Computed values

## rhombohedral Nb5CN4 in R-3m, at 10 GPa
r2SCAN results
volume per atom: 10.5 A^3/atom